Simulation summary

SrAl$_2$S$_4$ in Fddd, orthorhombic by r²SCAN+U ΔSCF, scaled to measurement → estimated position of the lowest-energy 4f–5d absorption of trivalent cerium 3.10 eV
Ba$_2$CaZrH$_2$O$_4$ in P4/mbm, tetragonal by r²SCAN+U ΔSCF, scaled to measurement → estimated position of the lowest-energy 4f–5d absorption of trivalent cerium 1.37 eV